{"compound": "RbNa2NiO3", "space_group": "Pmmn", "method": "PBE+U", "theoretical gap between filled and empty bands at the mesh's k-points, which can be wider than the band gap (0 if under 0.1 eV) [eV]": 1.50}
{"compound": "τ-Mo2Co21B6", "method": "GGA-PBE", "theoretical gap between filled and empty bands at the mesh's k-points, which can be wider than the band gap (0 if under 0.1 eV) [eV]": 0.00}